Relaxed structures from a DFT study of interstitial Co in HfZrO4 (P-1)

They can include metastable forms and reference structures, such as a clean host or a free molecule. Learned potentials proposed many of the starting structures, and made any amorphous part.

A periodic cell (CoHf12O48Zr12, charge +4, net moment 3 μB), relaxed in HSE06 with forces of up to 0.15 eV/Å left:
73
Lattice="-6.0065 5.1987 -5.2178 -6.0416 -5.2094 -5.2139 -3.3502 0.0228 10.493" pbc="T T T"
O -8.587 -0.822 -7.04
Zr -10.373 0.075 -6.723
Hf -7.458 -2.373 -6.356
O -9.079 1.839 -6.261
O -10.944 -1.308 -5.297
O -6.404 -3.993 -5.189
O -11.288 1.258 -5.122
O -6.194 1.268 -5.076
O -8.056 3.43 -4.453
O -8.095 -1.771 -4.418
Hf -5.025 -2.859 -4.288
Hf -9.836 -2.832 -4.092
Hf -9.837 2.445 -4.083
Zr -12.039 -0.227 -3.672
Zr -6.961 -0.216 -3.683
O -8.643 0.877 -3.484
O -5.252 -1.445 -2.705
O -10.459 -1.344 -2.702
O -5.321 3.829 -2.671
O -5.88 -3.914 -2.534
O -5.781 1.307 -2.471
O -10.923 1.363 -2.473
O -2.505 -1.051 -1.819
O -7.605 -0.866 -1.81
O -12.741 -0.837 -1.761
O -7.665 4.285 -1.789
Zr -9.352 0.201 -1.509
Zr -4.294 0.224 -1.47
Zr -14.436 0.251 -1.511
Hf -6.467 -2.404 -1.058
Hf -6.491 2.773 -1.04
O -8.168 -3.482 -0.768
O -8.208 1.721 -0.766
O -3.082 1.704 -0.827
O -4.868 -1.274 -0.085
O -10.001 -1.248 -0.087
O -10.515 1.281 0.147
O -5.383 1.255 0.151
O -7.176 -1.711 0.83
O -7.215 3.49 0.833
O -12.3 -1.7 0.892
Hf -8.892 -2.765 1.104
Hf -8.916 2.415 1.12
Zr -11.089 -0.219 1.532
Zr -6.033 -0.191 1.572
Zr -0.946 -0.239 1.577
O -2.64 0.848 1.828
O -7.718 -4.276 1.854
O -7.785 0.875 1.875
O -12.876 1.051 1.879
O -4.462 -1.352 2.536
O -9.601 -1.297 2.535
O -9.499 3.925 2.6
O -10.062 -3.821 2.735
Co -12.356 2.606 2.668
O -4.926 1.353 2.765
O -10.148 1.462 2.764
O -6.741 -0.865 3.55
Zr -8.422 0.223 3.749
Zr -3.344 0.237 3.736
Hf -5.547 -2.436 4.147
Hf -5.548 2.84 4.155
Hf -10.354 2.873 4.358
O -7.327 -3.417 4.517
O -7.291 1.781 4.481
O -9.19 -1.259 5.14
O -4.095 -1.25 5.186
O -8.976 4.006 5.256
O -4.439 1.316 5.361
O -6.302 -1.834 6.326
Hf -7.924 2.381 6.422
Zr -5.009 -0.067 6.788
O -6.796 0.828 7.103

A periodic cell (CoHf12O48Zr12, charge +3, net moment 2 μB), relaxed in HSE06:
73
Lattice="-6.0065 5.1987 -5.2178 -6.0416 -5.2094 -5.2139 -3.3502 0.0228 10.493" pbc="T T T"
O -8.586 -0.859 -7.05
Zr -10.336 0.118 -6.705
Hf -7.445 -2.39 -6.355
O -9.028 1.793 -6.169
O -10.933 -1.296 -5.295
O -6.376 -3.982 -5.175
O -11.321 1.26 -5.111
O -6.189 1.265 -5.061
O -8.103 -1.76 -4.422
O -8.054 3.45 -4.421
Hf -4.969 -2.822 -4.289
Hf -9.836 -2.832 -4.093
Hf -9.827 2.43 -4.107
Zr -12.039 -0.221 -3.666
Zr -6.959 -0.221 -3.683
O -8.646 0.879 -3.46
O -5.31 -1.394 -2.729
O -10.463 -1.344 -2.697
O -5.305 3.854 -2.673
O -5.85 -3.886 -2.528
O -5.789 1.329 -2.466
O -10.934 1.362 -2.464
O -2.53 -1.049 -1.833
O -7.629 -0.864 -1.801
O -12.757 -0.848 -1.763
O -7.646 4.308 -1.779
Zr -14.461 0.236 -1.507
Zr -9.362 0.217 -1.501
Zr -4.294 0.231 -1.486
Hf -6.475 -2.395 -1.068
Hf -6.479 2.793 -1.043
O -8.178 -3.475 -0.774
O -8.199 1.73 -0.764
O -3.071 1.691 -0.809
O -10.005 -1.25 -0.085
O -4.877 -1.274 -0.103
O -5.378 1.258 0.149
O -10.507 1.282 0.163
O -7.184 -1.721 0.83
O -7.203 3.482 0.841
O -12.309 -1.69 0.874
Hf -8.903 -2.784 1.107
Hf -8.91 2.407 1.131
Zr -11.088 -0.227 1.547
Zr -6.024 -0.206 1.565
Zr -0.919 -0.226 1.574
O -7.739 -4.3 1.843
O -2.623 0.863 1.832
O -7.762 0.871 1.866
O -12.854 1.045 1.89
O -4.452 -1.351 2.526
O -9.592 -1.319 2.532
O -9.528 3.898 2.594
O -10.078 -3.845 2.739
Co -12.353 2.605 2.664
O -10.093 1.411 2.787
O -4.922 1.353 2.76
O -6.737 -0.864 3.528
Zr -8.426 0.229 3.747
Zr -3.344 0.231 3.73
Hf -5.558 -2.421 4.17
Hf -5.548 2.84 4.156
Hf -10.412 2.834 4.36
O -7.332 -3.433 4.483
O -7.285 1.773 4.483
O -9.195 -1.256 5.126
O -4.062 -1.251 5.176
O -9.004 3.994 5.244
O -4.45 1.304 5.358
O -6.349 -1.793 6.233
Hf -7.938 2.398 6.42
Zr -5.043 -0.109 6.77
O -6.798 0.862 7.112

A periodic cell (CoHf12O48Zr12, charge +2, net moment 1 μB), relaxed in HSE06 with forces of up to 0.17 eV/Å left:
73
Lattice="-6.0065 5.1987 -5.2178 -6.0416 -5.2094 -5.2139 -3.3502 0.0228 10.493" pbc="T T T"
O -8.573 -0.865 -7.039
Zr -10.312 0.161 -6.717
Hf -7.421 -2.393 -6.348
Hf -7.118 2.805 -6.16
O -9.023 1.777 -6.112
O -10.926 -1.284 -5.301
O -6.357 -3.977 -5.163
O -11.338 1.264 -5.105
O -6.2 1.264 -5.064
O -8.101 -1.756 -4.417
O -8.049 3.45 -4.394
Hf -9.835 -2.826 -4.095
Hf -9.817 2.418 -4.113
Zr -12.038 -0.219 -3.667
Zr -6.947 -0.222 -3.681
O -8.646 0.873 -3.439
O -5.332 -1.37 -2.73
O -10.464 -1.344 -2.696
O -5.304 3.86 -2.681
O -5.849 -3.872 -2.521
O -5.794 1.338 -2.466
O -10.94 1.36 -2.461
O -2.523 -0.987 -1.815
O -12.76 -0.852 -1.761
O -7.641 -0.862 -1.791
O -7.636 4.323 -1.768
Zr -14.477 0.229 -1.504
Zr -9.367 0.223 -1.496
Zr -4.273 0.232 -1.494
Hf -6.474 -2.392 -1.072
Hf -6.466 2.804 -1.051
O -8.188 -3.467 -0.777
O -8.193 1.735 -0.764
O -3.065 1.707 -0.805
O -10.013 -1.253 -0.082
O -4.881 -1.272 -0.104
O -5.37 1.262 0.147
O -10.503 1.28 0.166
O -7.19 -1.726 0.83
O -7.194 3.475 0.843
O -12.316 -1.702 0.87
Hf -8.917 -2.795 1.115
Hf -8.91 2.402 1.136
Zr -11.109 -0.224 1.557
Zr -6.017 -0.213 1.56
Zr -0.905 -0.219 1.569
O -7.747 -4.315 1.832
O -2.621 0.864 1.828
O -7.745 0.87 1.855
O -12.861 0.99 1.875
O -4.444 -1.351 2.524
O -9.588 -1.328 2.531
O -9.531 3.882 2.587
O -10.08 -3.852 2.745
Co -12.364 2.611 2.668
O -10.058 1.381 2.792
O -4.92 1.353 2.759
O -6.737 -0.861 3.506
Zr -8.437 0.231 3.745
Zr -3.346 0.228 3.731
Hf -5.567 -2.409 4.177
Hf -5.549 2.835 4.159
O -7.336 -3.438 4.456
O -7.285 1.767 4.479
O -9.184 -1.255 5.128
O -4.044 -1.256 5.17
O -9.025 3.987 5.229
O -4.458 1.292 5.365
Hf -8.264 -2.794 6.226
O -6.358 -1.771 6.177
Hf -7.961 2.401 6.413
Zr -5.07 -0.153 6.782
O -6.81 0.872 7.101

A periodic cell (CoHf12O48Zr12, charge +1, net moment 2 μB), relaxed in HSE06 with forces of up to 0.25 eV/Å left:
73
Lattice="-6.0065 5.1987 -5.2178 -6.0416 -5.2094 -5.2139 -3.3502 0.0228 10.493" pbc="T T T"
O -8.562 -0.87 -7.039
Zr -10.286 0.187 -6.728
Hf -7.405 -2.391 -6.343
Hf -7.18 2.803 -6.166
O -9.007 1.699 -5.984
O -10.923 -1.271 -5.302
O -6.34 -3.967 -5.155
O -11.365 1.269 -5.098
O -6.205 1.262 -5.063
O -8.097 -1.746 -4.407
O -8.051 3.451 -4.363
Hf -9.83 -2.818 -4.096
Hf -9.811 2.39 -4.102
Zr -12.039 -0.221 -3.667
Zr -6.93 -0.225 -3.672
O -8.628 0.873 -3.39
O -5.321 -1.362 -2.726
O -10.463 -1.344 -2.695
O -5.311 3.849 -2.683
O -5.855 -3.871 -2.51
O -5.797 1.338 -2.464
O -10.938 1.353 -2.465
O -12.764 -0.857 -1.757
O -7.637 -0.867 -1.78
O -2.479 -0.88 -1.754
O -7.63 4.335 -1.76
Zr -14.492 0.221 -1.498
Zr -9.365 0.226 -1.486
Zr -4.247 0.233 -1.488
Hf -6.464 -2.394 -1.073
Hf -6.455 2.811 -1.054
O -8.194 -3.461 -0.78
O -8.187 1.738 -0.761
O -3.072 1.745 -0.803
O -10.021 -1.259 -0.083
O -4.877 -1.274 -0.1
O -5.363 1.268 0.147
O -10.508 1.283 0.163
O -7.197 -1.728 0.826
O -7.189 3.469 0.845
O -12.31 -1.738 0.867
Hf -8.929 -2.802 1.118
Hf -8.92 2.403 1.137
Zr -11.135 -0.225 1.552
Zr -6.018 -0.216 1.55
Zr -0.891 -0.212 1.563
O -7.754 -4.326 1.825
O -12.907 0.884 1.815
O -7.748 0.876 1.844
O -2.618 0.867 1.822
O -9.585 -1.329 2.529
O -4.446 -1.344 2.529
O -9.527 3.88 2.575
O -10.072 -3.841 2.747
Co -12.364 2.61 2.667
O -10.066 1.372 2.789
O -4.921 1.353 2.758
O -6.756 -0.863 3.455
Zr -8.454 0.234 3.736
Zr -3.344 0.23 3.73
Hf -5.572 -2.38 4.166
Hf -5.554 2.826 4.16
O -7.333 -3.44 4.427
O -7.287 1.756 4.47
O -9.178 -1.253 5.127
O -4.018 -1.26 5.163
O -9.041 3.978 5.221
O -4.46 1.279 5.367
O -6.375 -1.691 6.048
Hf -8.201 -2.793 6.233
Hf -7.979 2.399 6.407
Zr -5.096 -0.178 6.793
O -6.822 0.878 7.103

A periodic cell (CoHf12O48Zr12, net moment 1 μB), relaxed in HSE06 with forces of up to 0.21 eV/Å left:
73
Lattice="-6.0065 5.1987 -5.2178 -6.0416 -5.2094 -5.2139 -3.3502 0.0228 10.493" pbc="T T T"
O -8.546 -0.812 -7.026
Zr -10.261 0.263 -6.692
Hf -7.404 -2.371 -6.337
Hf -7.346 2.831 -6.293
O -9.061 1.751 -5.99
O -10.943 -1.233 -5.319
O -6.453 -3.837 -5.188
O -11.374 1.297 -5.059
O -6.269 1.261 -5.097
O -8.159 -1.686 -4.436
O -8.071 3.497 -4.418
Hf -9.854 -2.796 -4.123
Hf -9.799 2.421 -4.096
Zr -12.058 -0.189 -3.652
Zr -6.944 -0.237 -3.693
O -8.636 0.905 -3.382
O -5.376 -1.351 -2.724
O -10.493 -1.325 -2.698
O -5.27 3.857 -2.749
O -5.83 -3.842 -2.451
O -5.823 1.346 -2.48
O -10.949 1.371 -2.452
O -7.677 -0.87 -1.789
O -2.519 -0.869 -1.806
O -7.618 4.351 -1.8
O -12.794 -0.831 -1.721
Zr -9.376 0.249 -1.49
Zr -4.245 0.211 -1.51
Hf -6.477 -2.364 -1.066
Hf -6.459 2.839 -1.072
O -8.195 -3.46 -0.774
O -8.173 1.754 -0.77
O -3.113 1.779 -0.841
O -4.902 -1.251 -0.099
O -10.031 -1.246 -0.088
O -5.382 1.288 0.134
O -10.483 1.294 0.159
O -7.225 -1.704 0.827
O -7.192 3.496 0.836
O -12.272 -1.803 0.926
Co -13.665 -0.353 0.933
Hf -8.957 -2.8 1.102
Hf -8.916 2.422 1.127
Zr -6.035 -0.196 1.543
Zr -0.864 -0.152 1.512
Zr -11.079 -0.178 1.605
O -7.771 -4.3 1.83
O -7.751 0.896 1.836
O -2.617 0.933 1.818
O -12.757 1.03 1.907
O -9.557 -1.319 2.543
O -4.447 -1.313 2.516
O -9.578 3.887 2.532
O -10.117 -3.81 2.712
O -4.934 1.378 2.746
O -10.027 1.376 2.787
O -6.746 -0.828 3.446
Zr -8.554 -4.914 3.717
Zr -3.341 0.247 3.705
Zr -8.47 0.236 3.753
Hf -5.589 -2.352 4.17
Hf -5.563 2.836 4.154
O -7.349 -3.383 4.399
O -7.294 1.755 4.471
O -9.169 -1.23 5.149
O -4.001 -1.248 5.13
O -9.083 3.958 5.147
O -4.478 1.284 5.337
O -6.345 -1.704 6.041
Hf -8.117 -2.824 6.304
Hf -8.046 2.301 6.378
Zr -5.145 -0.221 6.757
O -6.878 0.831 7.066

A periodic cell (CoHf12O48Zr12, charge -1), relaxed in HSE06 with forces of up to 0.16 eV/Å left:
73
Lattice="-6.0065 5.1987 -5.2178 -6.0416 -5.2094 -5.2139 -3.3502 0.0228 10.493" pbc="T T T"
O -8.566 -0.827 -7.048
Zr -10.272 0.246 -6.702
Hf -7.398 -2.375 -6.353
Hf -7.339 2.834 -6.281
O -9.054 1.741 -6.001
O -10.944 -1.233 -5.299
O -6.492 -3.819 -5.18
O -11.365 1.304 -5.068
O -6.271 1.27 -5.093
O -8.161 -1.676 -4.448
O -8.065 3.501 -4.42
Hf -9.836 -2.799 -4.126
Hf -9.784 2.417 -4.108
Zr -12.054 -0.197 -3.668
Zr -6.933 -0.243 -3.695
O -8.631 0.904 -3.384
O -5.379 -1.377 -2.729
O -10.47 -1.327 -2.704
O -5.333 3.778 -2.647
O -5.829 1.305 -2.474
O -10.943 1.372 -2.456
O -5.851 -3.852 -2.428
O -12.773 -0.876 -1.79
O -7.677 -0.879 -1.793
O -2.521 -0.878 -1.804
O -7.636 4.344 -1.788
Zr -9.38 0.242 -1.493
Zr -4.242 0.206 -1.514
Zr -14.471 0.285 -1.434
Hf -6.476 -2.363 -1.06
Hf -6.467 2.826 -1.057
O -3.12 1.78 -0.851
O -8.195 -3.455 -0.764
O -8.187 1.742 -0.774
O -10.042 -1.247 -0.096
O -4.9 -1.25 -0.1
O -10.495 1.305 0.148
O -5.38 1.288 0.138
O -7.223 -1.696 0.838
O -7.206 3.497 0.827
O -12.306 -1.793 0.908
Co -13.681 -0.316 0.92
Hf -8.95 -2.812 1.125
Hf -8.928 2.421 1.127
Zr -6.038 -0.188 1.543
Zr -0.815 -0.152 1.528
Zr -11.124 -0.181 1.57
O -7.748 -4.296 1.826
O -7.753 0.907 1.832
O -2.607 0.942 1.824
O -12.781 1.007 1.896
O -9.565 -1.318 2.534
O -4.447 -1.315 2.512
O -9.571 3.876 2.558
O -10.102 -3.817 2.722
O -4.928 1.381 2.743
O -10.039 1.375 2.785
O -6.722 -0.773 3.453
Zr -8.478 0.243 3.749
Zr -3.322 0.252 3.702
Hf -5.588 -2.329 4.165
Hf -5.561 2.827 4.154
O -7.391 -3.246 4.304
O -7.305 1.763 4.472
O -9.18 -1.215 5.139
O -3.99 -1.236 5.14
O -9.052 3.954 5.199
O -4.475 1.287 5.347
O -6.325 -1.712 6.047
Hf -8.117 -2.864 6.263
Hf -8.051 2.319 6.398
Zr -5.129 -0.22 6.776
O -6.868 0.839 7.069

A periodic cell (CoHf12O48Zr12, charge +5, net moment 2 μB), relaxed in HSE06:
73
Lattice="-6.0065 5.1987 -5.2178 -6.0416 -5.2094 -5.2139 -3.3502 0.0228 10.493" pbc="T T T"
O -8.571 -0.837 -7.045
Zr -10.347 0.064 -6.724
Hf -7.439 -2.374 -6.334
O -9.077 1.832 -6.259
O -10.932 -1.309 -5.297
O -6.376 -3.982 -5.169
O -11.283 1.265 -5.131
O -6.193 1.27 -5.088
O -8.098 -1.759 -4.424
O -8.038 3.454 -4.432
Hf -4.981 -2.84 -4.269
Hf -9.834 -2.827 -4.099
Hf -9.813 2.426 -4.089
Zr -12.027 -0.234 -3.688
Zr -6.945 -0.224 -3.688
O -8.626 0.878 -3.468
O -10.453 -1.354 -2.702
O -5.285 -1.392 -2.723
O -5.329 3.839 -2.671
O -5.833 -3.881 -2.531
O -5.761 1.307 -2.478
O -10.918 1.36 -2.498
O -2.469 -1.082 -1.852
O -7.637 -0.945 -1.803
O -12.717 -0.808 -1.759
O -7.659 4.341 -1.737
Zr -14.428 0.245 -1.518
Zr -9.354 0.19 -1.516
Zr -4.247 0.232 -1.502
Hf -6.33 -2.342 -1.083
Hf -6.477 2.77 -1.047
O -8.095 -3.513 -0.785
O -8.196 1.717 -0.782
O -3.054 1.691 -0.813
O -9.969 -1.288 -0.087
O -4.826 -1.261 -0.1
O -10.508 1.243 0.108
O -5.379 1.252 0.135
O -7.159 -1.717 0.815
O -7.188 3.452 0.845
O -12.278 -1.728 0.884
Hf -8.912 2.419 1.1
Hf -8.906 -2.727 1.163
Zr -11.087 -0.24 1.518
Zr -6.054 -0.175 1.551
Zr -0.923 -0.202 1.594
O -7.725 -4.288 1.77
O -12.854 0.995 1.847
O -7.837 0.853 1.884
O -2.629 0.878 1.874
O -4.462 -1.352 2.522
O -9.579 -1.279 2.554
Co -12.195 2.502 2.635
O -9.459 3.939 2.592
O -10.048 -3.81 2.734
O -4.949 1.344 2.749
O -10.273 1.539 2.706
O -6.715 -0.846 3.564
Zr -3.43 0.136 3.688
Zr -8.388 0.204 3.779
Hf -5.555 -2.476 4.139
Hf -5.545 2.836 4.146
Hf -10.338 2.901 4.384
O -7.338 -3.395 4.48
O -7.291 1.795 4.474
O -9.174 -1.257 5.151
O -4.099 -1.286 5.177
O -4.368 1.297 5.328
O -8.95 4.027 5.26
O -6.283 -1.867 6.319
Hf -7.918 2.382 6.424
Zr -4.985 -0.081 6.782
O -6.765 0.83 7.087

A periodic cell (CoHf12O48Zr12, charge +1), relaxed in HSE06 with forces of up to 0.14 eV/Å left:
73
Lattice="-6.0065 5.1987 -5.2178 -6.0416 -5.2094 -5.2139 -3.3502 0.0228 10.493" pbc="T T T"
O -8.549 -0.867 -7.03
Zr -10.273 0.218 -6.721
Hf -7.416 -2.413 -6.303
Hf -7.371 2.81 -6.29
O -9.101 1.742 -6.018
O -10.93 -1.276 -5.318
O -6.279 -3.959 -5.095
O -11.396 1.264 -5.075
O -6.301 1.266 -5.135
O -8.144 -1.753 -4.405
O -8.102 3.467 -4.395
Hf -9.855 -2.824 -4.112
Hf -9.833 2.387 -4.111
Zr -12.054 -0.23 -3.673
Zr -6.949 -0.236 -3.704
O -8.647 0.867 -3.406
O -10.482 -1.357 -2.699
O -5.343 -1.347 -2.732
O -5.34 3.855 -2.714
O -5.841 -3.854 -2.479
O -10.944 1.342 -2.465
O -5.79 1.339 -2.509
O -7.648 -0.875 -1.792
O -2.489 -0.85 -1.796
O -7.639 4.328 -1.778
O -12.773 -0.888 -1.744
Zr -9.365 0.217 -1.495
Zr -4.247 0.185 -1.521
Zr -14.462 0.223 -1.432
Hf -6.462 -2.384 -1.067
Hf -6.452 2.812 -1.07
O -8.172 -3.458 -0.77
O -8.18 1.728 -0.785
O -3.093 1.725 -0.829
O -10.043 -1.252 -0.084
O -4.89 -1.258 -0.1
O -10.511 1.285 0.135
O -5.387 1.258 0.141
O -7.188 3.463 0.832
O -12.374 -1.748 0.852
O -7.189 -1.714 0.86
Hf -8.9 -2.794 1.127
Hf -8.919 2.393 1.105
Zr -11.218 -0.212 1.527
Zr -0.913 -0.219 1.532
Zr -6.029 -0.185 1.56
O -12.91 0.888 1.841
O -7.782 0.865 1.843
O -2.632 0.873 1.825
O -7.765 -4.336 1.858
O -9.626 -1.332 2.514
O -4.491 -1.338 2.545
O -9.502 3.842 2.579
O -10.134 1.383 2.73
O -10.044 -3.849 2.8
O -4.933 1.345 2.772
O -6.802 -0.834 3.543
Zr -8.661 0.204 3.66
Zr -3.326 0.235 3.741
Hf -5.547 -2.403 4.176
Hf -5.538 2.827 4.176
O -7.296 -3.446 4.47
O -7.274 1.672 4.475
O -9.23 -1.284 5.138
O -3.977 -1.264 5.166
O -9.122 3.934 5.177
Co -6.825 -0.006 5.275
O -4.392 1.311 5.394
O -6.344 -1.672 6.071
Hf -8.09 -2.809 6.359
Hf -8.084 2.423 6.356
Zr -4.967 -0.174 6.864
O -6.836 0.843 6.993

A periodic cell (CoHf12O48Zr12, charge +5, net moment 2 μB), relaxed in DD-RSH-CAM with forces of up to 0.19 eV/Å left:
73
Lattice="-6.0065 5.1987 -5.2178 -6.0416 -5.2094 -5.2139 -3.3502 0.0228 10.493" pbc="T T T"
O -8.589 -0.857 -7.071
Zr -10.344 0.076 -6.727
Hf -7.444 -2.381 -6.365
O -9.077 1.829 -6.255
O -10.906 -1.338 -5.302
O -6.358 -3.999 -5.176
O -11.267 1.222 -5.116
O -6.181 1.257 -5.085
O -8.091 -1.764 -4.452
O -8.055 3.456 -4.461
Hf -4.994 -2.825 -4.284
Hf -9.794 -2.873 -4.11
Hf -9.832 2.445 -4.107
Zr -11.888 -0.298 -3.69
Zr -6.956 -0.232 -3.682
O -8.624 0.895 -3.452
O -10.422 -1.374 -2.711
O -5.306 -1.422 -2.73
O -5.318 3.828 -2.66
O -5.85 -3.907 -2.526
O -10.923 1.345 -2.493
O -5.755 1.301 -2.47
O -2.462 -1.081 -1.862
O -7.624 -0.89 -1.811
O -12.726 -0.84 -1.79
O -7.67 4.266 -1.802
Zr -9.325 0.226 -1.512
Zr -4.286 0.2 -1.49
Zr -14.442 0.201 -1.429
Hf -6.464 -2.42 -1.062
Hf -6.467 2.779 -1.05
O -3.032 1.643 -0.808
O -8.158 -3.51 -0.714
O -8.166 1.712 -0.733
O -4.895 -1.285 -0.098
O -10.011 -1.248 -0.101
O -5.363 1.242 0.147
O -10.484 1.277 0.11
O -7.209 3.564 0.816
O -12.293 -1.708 0.865
O -7.193 -1.722 0.854
Hf -8.971 -2.661 1.054
Hf -8.902 2.447 1.107
Zr -11.117 -0.214 1.511
Zr -6.029 -0.188 1.566
Zr -0.921 -0.231 1.61
O -7.618 -4.213 1.842
O -12.889 0.993 1.835
O -7.816 0.896 1.913
O -2.598 0.865 1.871
O -4.478 -1.36 2.52
O -9.614 -1.237 2.521
Co -12.188 2.504 2.617
O -9.436 3.98 2.598
O -9.968 -3.813 2.702
O -10.331 1.604 2.676
O -4.916 1.333 2.754
O -6.722 -0.853 3.56
Zr -3.335 0.228 3.736
Zr -8.369 0.189 3.769
Hf -5.534 -2.451 4.141
Hf -5.565 2.819 4.14
O -7.328 -3.415 4.448
Hf -10.353 2.864 4.409
O -7.285 1.77 4.502
O -9.187 -1.273 5.119
O -4.084 -1.25 5.183
O -8.963 3.999 5.279
O -4.442 1.319 5.351
O -6.308 -1.85 6.291
Hf -7.903 2.369 6.44
Zr -4.988 -0.067 6.781
O -6.758 0.836 7.125

A periodic cell (CoHf12O48Zr12, charge +4, net moment 3 μB), relaxed in DD-RSH-CAM with forces of up to 0.15 eV/Å left:
73
Lattice="-6.0065 5.1987 -5.2178 -6.0416 -5.2094 -5.2139 -3.3502 0.0228 10.493" pbc="T T T"
O -8.605 -0.852 -7.065
Zr -10.374 0.067 -6.719
Hf -7.459 -2.375 -6.355
O -9.074 1.832 -6.251
O -10.957 -1.31 -5.298
O -6.394 -3.992 -5.186
O -11.28 1.259 -5.114
O -6.189 1.272 -5.073
O -8.064 3.443 -4.461
O -8.108 -1.75 -4.437
Hf -5.02 -2.853 -4.299
Hf -9.833 -2.83 -4.089
Hf -9.836 2.446 -4.082
Zr -12.043 -0.227 -3.674
Zr -6.964 -0.217 -3.687
O -8.628 0.891 -3.467
O -5.254 -1.45 -2.707
O -10.471 -1.341 -2.707
O -5.331 3.833 -2.671
O -5.869 -3.923 -2.53
O -5.772 1.3 -2.462
O -10.908 1.358 -2.462
O -2.502 -1.043 -1.824
O -12.758 -0.858 -1.785
O -7.617 -0.884 -1.835
O -7.68 4.269 -1.808
Zr -14.435 0.249 -1.516
Zr -9.35 0.202 -1.508
Zr -4.293 0.233 -1.47
Hf -6.468 -2.406 -1.062
Hf -6.494 2.776 -1.042
O -3.073 1.693 -0.804
O -8.156 -3.496 -0.749
O -8.194 1.698 -0.743
O -4.878 -1.274 -0.092
O -10.012 -1.247 -0.094
O -10.506 1.281 0.153
O -5.372 1.255 0.157
O -7.19 -1.688 0.807
O -7.227 3.505 0.813
O -12.309 -1.689 0.868
Hf -8.889 -2.767 1.106
Hf -8.916 2.416 1.124
Zr -11.09 -0.228 1.531
Zr -6.035 -0.192 1.572
Zr -0.947 -0.237 1.583
O -7.703 -4.259 1.873
O -7.773 0.892 1.901
O -2.624 0.87 1.851
O -12.879 1.043 1.884
O -9.61 -1.29 2.527
O -4.477 -1.347 2.525
O -9.509 3.935 2.596
O -10.052 -3.823 2.736
Co -12.354 2.605 2.667
O -4.913 1.35 2.77
O -10.147 1.468 2.766
O -6.755 -0.879 3.533
Zr -3.341 0.237 3.737
Zr -8.42 0.224 3.752
Hf -5.548 -2.437 4.145
Hf -5.551 2.839 4.152
Hf -10.36 2.866 4.369
O -7.32 -3.43 4.525
O -7.278 1.76 4.5
O -9.194 -1.263 5.137
O -4.103 -1.25 5.179
O -8.986 4.004 5.254
O -4.426 1.317 5.362
O -6.308 -1.827 6.316
Hf -7.924 2.383 6.421
Zr -5.008 -0.059 6.784
O -6.778 0.857 7.128

A periodic cell (CoHf12O48Zr12, charge +3, net moment 2 μB), relaxed in DD-RSH-CAM with forces of up to 0.10 eV/Å left:
73
Lattice="-6.0065 5.1987 -5.2178 -6.0416 -5.2094 -5.2139 -3.3502 0.0228 10.493" pbc="T T T"
O -8.601 -0.878 -7.07
Zr -10.34 0.109 -6.71
Hf -7.446 -2.387 -6.354
O -9.042 1.801 -6.179
O -10.947 -1.3 -5.3
O -6.369 -3.981 -5.173
O -11.305 1.258 -5.104
O -6.19 1.271 -5.058
O -8.113 -1.739 -4.441
O -8.059 3.46 -4.432
Hf -9.831 -2.829 -4.09
Hf -9.822 2.431 -4.107
Zr -12.044 -0.225 -3.669
Zr -6.958 -0.224 -3.683
O -8.631 0.895 -3.441
O -5.317 -1.401 -2.733
O -10.476 -1.341 -2.705
O -5.321 3.852 -2.676
O -5.849 -3.898 -2.521
O -5.773 1.321 -2.457
O -10.92 1.358 -2.455
O -2.521 -1.04 -1.841
O -12.772 -0.869 -1.786
O -7.643 -0.883 -1.825
O -7.663 4.288 -1.799
Zr -14.457 0.236 -1.513
Zr -9.36 0.214 -1.502
Zr -4.28 0.233 -1.482
Hf -6.476 -2.396 -1.072
Hf -6.483 2.791 -1.043
O -8.165 -3.49 -0.754
O -3.063 1.686 -0.79
O -8.187 1.705 -0.742
O -4.886 -1.275 -0.109
O -10.02 -1.249 -0.092
O -10.498 1.284 0.17
O -5.364 1.257 0.157
O -7.195 -1.695 0.807
O -7.217 3.498 0.819
O -12.319 -1.682 0.855
Hf -8.899 -2.782 1.107
Hf -8.908 2.407 1.134
Zr -11.102 -0.226 1.544
Zr -6.025 -0.204 1.567
Zr -0.925 -0.224 1.579
O -7.721 -4.28 1.863
O -7.746 0.892 1.89
O -2.61 0.881 1.853
O -12.862 1.041 1.901
O -9.608 -1.311 2.522
O -4.465 -1.349 2.517
O -9.53 3.909 2.587
O -10.063 -3.843 2.74
Co -12.358 2.608 2.667
O -4.908 1.35 2.768
O -10.079 1.416 2.793
O -6.752 -0.882 3.509
Zr -8.426 0.231 3.747
Zr -3.339 0.235 3.733
Hf -5.562 -2.423 4.17
Hf -5.553 2.838 4.153
Hf -10.414 2.842 4.363
O -7.325 -3.446 4.494
O -7.274 1.75 4.504
O -9.194 -1.262 5.122
O -4.078 -1.249 5.169
O -9.012 3.991 5.24
O -4.436 1.309 5.363
Hf -8.318 -2.807 6.198
O -6.338 -1.799 6.244
Hf -7.936 2.395 6.42
Zr -5.04 -0.101 6.775
O -6.782 0.882 7.132
